K3Ag2CeBr9 (P-3m1) / r2SCAN+rVV10 / distance to the next valence band: 0.00 eV
CdHf(BO3)2 (R-3) / r2SCAN meta-GGA / distance to the next valence band: 0.51 eV
Li2Nb2SeS3 (P3m1) / r2SCAN meta-GGA / distance to the next valence band: 0.60 eV
Li2Si2O5 (Ccc2) / r2SCAN meta-GGA / distance to the next valence band: 0.00 eV
TlTiSbO6 (P312) / r2SCAN meta-GGA / distance to the next valence band: 0.04 eV
Li4AlRh3O8 (R-3m) / r2SCAN meta-GGA / distance to the next valence band: 0.07 eV
PrNdCl3 (C2/m) / r2SCAN+rVV10 / distance to the next valence band: 0.29 eV
La2SnO5 (Pbam) / r2SCAN meta-GGA / distance to the next valence band: 0.00 eV
NaTl2AsCl6 (R-3) / r2SCAN+rVV10 / distance to the next valence band: 0.39 eV
Li2CaTa2O7 (Cmcm) / r2SCAN meta-GGA / distance to the next valence band: 0.00 eV
BiMoO4Br (C2/m) / r2SCAN meta-GGA / distance to the next valence band: 0.18 eV
ordered Cd0.8Zn0.2Te (R3m) / r2SCAN+rVV10 / distance to the next valence band: 0.00 eV